Computed values

In the lab, Ga0.6Al0.4Sb (alloy, F-43m) shows a band gap of 1.16 eV (300 K, cast ingot, p-type 8.6e17 to 2.8e18 cm-3, optical). ordered Ga₀.₆Al₀.₄Sb (#119) was studied in DSH, where its calculated band gap equals 1.21 eV.